DFT-r2SCAN gives neutral interstitial Nb in ordered NbAs0.125P0.875 (space group Amm2, no. 38) (32-atom supercell) a maximum host-atom displacement of 1.997 Å.

DFT-r2SCAN predicts that a neutral H interstitial in RuBa2N2 (space group I4/mmm, no. 139) (25-atom supercell) has a maximum host-atom displacement of 0.172 Å.

DFT-r2SCAN gives a neutral H interstitial in GaPd2Sr (space group P63/mmc, no. 194) (32-atom supercell) a maximum host-atom displacement of 0.210 Å.

DFT-r2SCAN gives a neutral B interstitial in ZnPd14Sc (space group P4/mmm, no. 123) (32-atom supercell) a maximum host-atom displacement of 0.089 Å.

DFT-PBEsol gives a neutral Li interstitial in In2Ga6N7Sb (space group Pm) (32-atom cell) a maximum host-atom displacement of 0.661 Å.

DFT-r2SCAN gives a neutral Pd vacancy defect in AgPdSr2 (space group P21/m, no. 11) (32-atom supercell) a maximum host-atom displacement of 0.135 Å.

DFT-r2SCAN gives a neutral H interstitial in Nb2TaP3 (space group Cm, no. 8) (48-atom supercell) a maximum host-atom displacement of 0.038 Å.

DFT-r2SCAN predicts that a neutral N interstitial in Y8GeAs3Te3 (space group R-3m, no. 166) (30-atom supercell) has a maximum host-atom displacement of 0.412 Å.

DFT-r2SCAN predicts that neutral interstitial Te in Y6Sb2As3Te (space group P-1, no. 2) (36-atom supercell) has a maximum host-atom displacement of 2.885 Å.

DFT-r2SCAN predicts that a neutral C vacancy (next to 1 C) in Si2C (space group P2/m) (24-atom cell) has a maximum host-atom displacement of 0.302 Å.

DFT-PBEsol gives neutral interstitial Sn in Sn2CoMg6 (space group P-62m, no. 189) (27-atom supercell) a maximum host-atom displacement of 1.442 Å.

DFT-r2SCAN predicts that a neutral Sn vacancy defect (site 1 of 5) in ordered Sn0.4375Ge0.125Si0.4375 (space group P2, no. 3) (32-atom supercell) has a maximum host-atom displacement of 2.252 Å.

DFT-r2SCAN predicts that neutral interstitial Sb in Sn3Sb4 (space group P-43m, no. 215) (28-atom supercell) has a maximum host-atom displacement of 0.340 Å.

DFT-r2SCAN gives neutral interstitial Ba in Pt4SrBa8 (space group P-1, no. 2) (26-atom supercell) a maximum host-atom displacement of 2.143 Å.

DFT-r2SCAN gives a neutral Te interstitial in Mg2CdHgTe4 (space group I-4) (32-atom cell) a maximum host-atom displacement of 1.305 Å.

DFT-r2SCAN gives neutral interstitial As in Pd3Sr2AsP2 (space group Immm, no. 71) (32-atom supercell) a maximum host-atom displacement of 2.466 Å.

DFT-r2SCAN gives a neutral Pd vacancy in PtPdNi4 (space group F-43m) (24-atom cell) a maximum host-atom displacement of 0.127 Å.

DFT-r2SCAN gives a neutral F vacancy defect (4-fold site) in CdNaK2F6 (space group I4/m, no. 87) (30-atom supercell) a maximum host-atom displacement of 0.457 Å.

DFT-r2SCAN predicts that a neutral Kr interstitial in InAg12Au3 (space group P4/mmm, no. 123) (32-atom supercell) has a maximum host-atom displacement of 0.990 Å.

DFT-r2SCAN predicts that a neutral F interstitial in CuBaAs (space group P63/mmc, no. 194) (24-atom supercell) has a maximum host-atom displacement of 0.355 Å.

DFT-r2SCAN gives a neutral O vacancy defect (3-fold site) in AlBi2LaO6 (space group R3, no. 146) (30-atom supercell) a maximum host-atom displacement of 0.874 Å.

DFT-r2SCAN gives a neutral Ag vacancy defect in AgCsSiAs2 (space group C2/m, no. 12) (30-atom supercell) a maximum host-atom displacement of 0.242 Å.

DFT-HSE06 predicts that a neutral F vacancy (site 1 of 3) in KFeAgF6 (space group C2) (27-atom cell) has a maximum host-atom displacement of 0.457 Å.

DFT-r2SCAN predicts that a neutral H interstitial in ordered Sn0.4Si0.6 (space group Cm, no. 8) (30-atom supercell) has a maximum host-atom displacement of 0.661 Å.